DFT results

BaYSb (I4/mmm) was studied in HSE06 (remark: doubtful: it includes the strain energy of another functional's geometry), where its ΔHf equals -0.98 eV per atom.

ordered Rb1.5Na0.5AuBi (Pm) was studied in r²SCAN+D3(BJ) (remark: doubtful: it includes the strain energy of another functional's geometry), where its ΔHf equals -0.46 eV per atom.

Within PET-OMat-S (machine-learned potential), Pb3ZnS4 (Pmm2) is found to have a ΔHf of -0.51 eV per atom.

Within HSE06, ordered HfCuSn0.5Si0.5As (P-4m2) is found to have a ΔHf of -0.52 eV per atom.